DFT results

Task: estimate the HSE06 result for sulfur incorporated on the bismuth sublattice in Ba-Zn-Bi compound Ba2ZnBi2 [C2/c, #15] (sublattice concentration 1/12).
Answer: calculated largest spacing between adjacent energy levels near the Fermi level 0.560 eV and calculated E_gap (HOMO-LUMO) 0.000 eV